Simulation summary

rev-vdW-DF2 gives CH2C(C)NCHC adsorbed on Ni(111) a shortest C–Ni bond length between adsorbate and surface of 1.83 Å, a r$_{max}$(C–C), adsorbate-internal bonds of 1.47 Å, a longest C–H bond in the adsorbed species of 1.12 Å and a longest C–N bond in the adsorbed species of 1.38 Å.